First-principles data

Compound & System & Functional & Remark & Equilibrium trap charge state with E_F at E_v of Si [e] & Stable charge state with the Fermi level at the conduction band minimum of Si [e] \\
\hline
interstitial H near the SiO2/Si(110) interface & 7.7 Å on the Si side of interface 1, coordinated by 2 Si at charge +1 and by 1 Si at charge -1 & TASK & one site in one model; shallow levels aren't counted & 1 & -1 \\
O vacancy near the interface of HfO2/SiO2 on Si(110) & interface 2: first SiO2/HfO2 interface, depth in amorphous HfO2: 1.5 Å, nearest neighbors of site: 3 Hf & HSE06 hybrid DFT & one site in one model; shallow levels aren't counted; a lower structure may be missing & 2 & 0.00 \\